When the etch step H(g) → H (on the site's neighbour Si), with none of the surface's bonds parted (the first reaction of H• near the Si-Si back bond of (*O)(*Si)(*SiH)SiH; O inserted in one of its back bonds) on Si(100)-(2×1):H with one H per dimer atom (1.18 nm² cell) is calculated with r2SCAN+rVV10, the outward dipole moment of the cell with the products adsorbed, relative to the unreacted surface is -0.04 e Å.